{"compound": "KLa5O13V2", "space_group": "C2/m", "method": "r²SCAN", "electron occupation of the 3p subshell per potassium atom": 5.9, "occupied K 3p band center relative to the valence band maximum [eV]": -12.27, "electron occupation of the 5d subshell per lanthanum atom": 1.1, "occupied La 5d band center relative to the valence band maximum [eV]": -1.99, "electron occupation of the 4f subshell per lanthanum atom": 0.2, "occupied La 4f band center relative to the valence band maximum [eV]": -1.04}
{"compound": "CNTi4", "space_group": "P2/m", "method": "r²SCAN", "electron occupation of the 3d subshell per titanium atom": 2.7, "band center ε_3d − EF of occupied Ti states [eV]": -1.95, "electron occupation of the 2p subshell per carbon atom": 3.4, "band center ε_2p − EF of occupied C states [eV]": -3.50, "electron occupation of the 2p subshell per nitrogen atom": 4.2, "band center ε_2p − EF of occupied N states [eV]": -5.18}
{"compound": "α-Ga4GeO8", "space_group": "C2/m", "method": "r²SCAN", "electron occupation of the 4p subshell per germanium atom": 0.9, "occupied Ge 4p band center relative to the valence band maximum [eV]": -4.37, "electron occupation of the 2p subshell per oxygen atom": 4.9, "occupied O 2p band center relative to the valence band maximum [eV]": -2.57}
{"compound": "CeRhSi3", "space_group": "I4mm", "method": "r²SCAN", "electron occupation of the 5d subshell per cerium atom": 2.3, "band center ε_5d − EF of occupied Ce states [eV]": -3.38, "electron occupation of the 4f subshell per cerium atom": 1.2, "band center ε_4f − EF of occupied Ce states [eV]": -0.51, "electron occupation of the 4d subshell per rhodium atom": 8.4, "band center ε_4d − EF of occupied Rh states [eV]": -3.66}